Sr7Zr(BO3)6 [R-3, no. 148], Al_Zr / r2SCAN with HSE06 band edges (remark: further charges may be stable) / transition level above valence band (0/-1): 1.70 eV / transition level below conduction band (0/-1): 4.16 eV
ruthenium ditelluride [Pa-3, no. 205], V_Ru, defect formation energy minimized over growth conditions / r2SCAN with HSE06 band edges (remark: further charges may be stable) / formation energy with Fermi level in mid gap: 0.91 eV
DyBi$_{2}$O$_{4}$I [P4/mmm], iron at the dysprosium position / HSE06 (remark: 4f levels left out) / transition level above valence band (0/-1): 1.07 eV / transition level below conduction band (0/-1): 1.10 eV
C49 TiSi2 [Cmcm], (001) surface, ending in TiSi2 over TiSi2 / r2SCAN / outer atoms move out from slab middle (Ti): -0.10 Å
(101)-oriented chalcopyrite InGaP2 surface, terminated by half a plane of P, with In beneath / r2SCAN / surface energy: 1.03 J/m²
(100)-oriented cobalt sulfate surface [Pnma, no. 62], O-terminated, with S and 3 O beneath / r2SCAN+U / filled surface states above valence top: 0.68 eV / tensile surface stress averaged over directions: 0.7 N/m
cobalt antimony sulfide [Pbca, no. 61], Br_S / r2SCAN with HSE06 band edges (remark: further charges may be stable) / transition level above valence band (+1/0): 0.99 eV / transition level below conduction band (+1/0): 0.01 eV
(100)-oriented Ba3Ag4Bi4 surface [Immm, no. 71], Ba3Ag4Bi4-terminated, with Ba3Ag4Bi4 beneath / r2SCAN+rVV10 / outer atoms move out from slab middle (Ba): -0.05 Å / outer atoms move out from slab middle (Ag): -0.31 Å
BeSeO3·H2O [P212121, no. 19], S_O, Wyckoff site 4a, x = 0.21, y = 0.83, z = 0.88 / DD-RSH-CAM / transition level above valence band (-1/-2): 7.41 eV / transition level below conduction band (-1/-2): 1.49 eV
monticellite (calcium magnesium orthosilicate) [Pnma, no. 62], (010) facet, terminated by half a plane of Mg, with O beneath, from the bulk band edges / HSE06 / ionization potential: 6.53 eV
gallium nitride, Sc_Ga–F_i complex / r2SCAN (remark: Sc_Ga–F_i can rearrange into a lower defect) / metastable transition level above valence band (0/-1): 0.01 eV
Y2(SO4)3 [R-3c], (01-12) surface, ending in O over SO2 / r2SCAN / outer atoms move out from slab middle (O): -0.06 Å
double perovskite La2MgGeO6, V_O, defect formation energy minimized over growth conditions / r2SCAN with HSE06 band edges / formation energy with Fermi level at valence band top (charge +2): -4.41 eV / formation energy with Fermi level at valence band top (charge +1): -1.04 eV / formation energy with Fermi level at valence band top (charge 0): 2.23 eV / formation energy with Fermi level at valence band top (charge -1): 7.71 eV
ScInF4 [C2/c], In vacancy, in the growth that favours it most / r2SCAN with HSE06 band edges / formation energy with Fermi level in mid gap: -0.15 eV
C7H7CeN2O8 [P-1, no. 2] / r2SCAN+rVV10 / computed band gap: 0.35 eV
ZnSn(As0.375P0.625)2 [I-42d, no. 122], random-alloy phase / HSE06 / computed band gap: 1.34 eV